Calculated properties

Q: What does DFT-HSE06 give for Ag at an interstitial site in Al$_7$ScN$_8$ (space group Cm, monoclinic) (ordered compound, μ$_i$ set to the pure elements) (remark: a lower state may be missing; not checked against measurements)?
A: The ΔH$_f$ (E$_F$ = E$_{VBM}$ + E$_g$/2) is 5.75 eV, the favoured charge state with the Fermi energy at the middle of the band gap is 1 e, the energy of formation for net charge +2 with the electron chemical potential at the VBM is 3.02 eV and the energy of formation for net charge +1 with the electron chemical potential at the VBM is 3.08 eV.